Calculated properties

crystal	symmetry	method	energy of formation [eV/atom]	lab value
Au4Ni11Pd6	No. 12	r2SCAN meta-GGA	0.09	-
Ge24NaSn6TcTe32	No. 8	r2SCAN+rVV10	-0.08	-
BeN2W	No. 186	r2SCAN meta-GGA	-0.91	-
α-germanium monosulfide	-	r2SCAN meta-GGA	-0.25	formation enthalpy -69 kJ/mol (orthorhombic)
Ag24In7Si	No. 221	r2SCAN meta-GGA	0.00	-
CoFe2Pt	No. 225	r2SCAN meta-GGA	-0.17	-
Cu2O11Pa4	No. 15	HSE06 hybrid DFT	-3.16	-
CsGe2LiS6Y2	No. 148	r2SCAN+rVV10	-1.43	-
C2SiTh	No. 14	r2SCAN meta-GGA	-0.08	-
HfS6Sr2Zr	No. 14	r2SCAN meta-GGA	-2.09	-
tetragonal copper cadmium germanium selenide	-	HSE06 hybrid DFT	-0.47	-
AgMg2Sc2	No. 139	r2SCAN+rVV10	-0.11	-
GaNiPt2	No. 123	r2SCAN meta-GGA	-0.47	-
ordered In0.5Ga0.5N	No. 33	HSE06 hybrid DFT	-0.23	-
In4MgN4O	No. 31	r2SCAN+rVV10	-0.63	-
Sr3IrAsH5	P-6	r2SCAN meta-GGA	-0.74	-